Compound & Symmetry & Case & Theory & Result \\
\hline
CsK2Au3Sb2 & No. 166 & H_i defect & the study of a defect (r2SCAN+rVV10, against HSE06's band edges) & defect formation energy at mid-gap under the most favorable growth conditions 1.51 eV \\
Sr3Cu8Sn4 & P63mc & - & r²SCAN & B0 68 GPa \\